Simulation summary

diamond cubic Si in Fd-3m, substitutional As dopant next to a substitutional C dopant, q = -1, C3v
functional: PBEsol at r2SCAN's lattice
average distance between the defect C and its 3 neighbouring Si atoms in a supercell of 64 lattice sites sampled at a single k-point: 1.885 Å